CrB-type YSi in Cmcm, -3% uniaxial strain along [010] | DFT (r2SCAN) | maximum first-shell bond length around yttrium: 3.094 angstrom | average transverse strain: 0.445 %
YTeBr in Pmmn, under biaxial strain of -1% in the (001) plane | HSE06+D3 | maximum first-shell bond length around yttrium: 3.071 angstrom | out-of-plane strain normal to (001): 0.565 %
Y₂GeO₅ in Cmc2₁, under biaxial strain of +1% in the (001) plane | DFT (r2SCAN) | maximum first-shell bond length around yttrium: 2.458 angstrom | out-of-plane strain normal to (001): -0.478 %
YAgSe₂ in C2/m, under biaxial strain of +1% in the (010) plane | DFT (r2SCAN) | maximum first-shell bond length around yttrium: 2.906 angstrom | out-of-plane strain normal to (010): -0.627 %